DFT results

Within ωB97X-D3(BJ), gaseous OF⁻ (singlet, anion of: oxygen monofluoride) is found to have a net atomic charge of oxygen in the Hirshfeld scheme of -0.66 e and a net atomic charge of fluorine in the Hirshfeld scheme of -0.34 e.

gaseous OCH3⁺ (singlet, rearranged, cation of: methoxy radical) was studied in ωB97X-D3(BJ), where its net atomic charge of oxygen in the Hirshfeld scheme equals 0.03 e.

gaseous Cl2O⁺ (doublet, cation of: dichlorine monoxide) was studied in ωB97X-D3(BJ), where its net atomic charge of oxygen in the Hirshfeld scheme equals 0.11 e, its Hirshfeld atomic charge of each Cl equals 0.44 e, its Hirshfeld ρ_s(O) equals 0.42 and its Hirshfeld atomic spin population of each Cl equals 0.29.

Within ωB97X-D3(BJ), gaseous Hacnac (name: 4-methylamino-3-penten-2-one) is found to have a net atomic charge of oxygen in the Hirshfeld scheme of -0.30 e.